First-principles data

crystal & system & theory & remark & energy of the B interstitial relative to the lowest-energy B configuration there [eV] \\
\hline
interfacial diffusion of B at the Mo(110)/β-Si$_3$N$_4$(0001) coincidence interface & near-coincidence 15:2 cell, rotated through 19.5°, Si$_3$N$_4$ layer under 3.6% and 1.5% in-plane strain & RPBE & the same calculation in r2SCAN missed its lab check; an idealized interface; some host atoms leave their sites in the lowest form & 0.00 \\